DFT results

At the PET-OMat-S (machine-learned potential) level, an Ag substitutional on Pb (Ag_Pb) (site 1 of 2) in Pb3S2Te in No. 15 (1 out of 18) shows a substitution energy of 0.96 eV.
At the r2SCAN+SOC level, a La substitutional on Nb (La_Nb) (next to 5 Au and 9 Nb) in Au2Nb3 in No. 139 (1 out of 15) shows a substitution energy of 1.31 eV.